DFT results

Within DFT-PBE, a 2D sheet of orthorhombic SnMoS4 in Pmmn (1-layer) is found to have a work function of 5.9 eV.

the (110) tetragonal ordered Sn0.5Ge0.5O2 surface in I41md (7.0 Å thick film) was studied in PBE+D3, where its calculated smallest direct gap equals 1.554 eV.